{"formula": "C10H19NO", "sg": "P2_1", "xc": "r2SCAN+rVV10", "mean atoms-in-molecules (AIM) basin volume for C [Å3]": 8.0, "mean atoms-in-molecules (AIM) basin volume for H [Å3]": 6.4, "mean atoms-in-molecules (AIM) basin volume for O [Å3]": 15.9, "mean atoms-in-molecules (AIM) basin volume for N [Å3]": 12.3}
{"formula": "Ti4AuGeN2", "sg": "P-6m2", "xc": "DFT-r2SCAN", "mean atoms-in-molecules (AIM) basin volume for Ti [Å3]": 9.4, "mean atoms-in-molecules (AIM) basin volume for Au [Å3]": 23.2, "mean atoms-in-molecules (AIM) basin volume for Ge [Å3]": 20.7, "mean atoms-in-molecules (AIM) basin volume for N [Å3]": 11.4}